crystal & symmetry & functional & min. optical phonon freq. at Γ (imag. as negative) [cm⁻¹] & relative permittivity ε_r (electronic contribution, averaged over directions) & directionally averaged long-wavelength refractive index \\
\hline
BeCd2Se3 & P3m1 & DFT-r2SCAN & 22.66 & 6.248 & 2.500 \\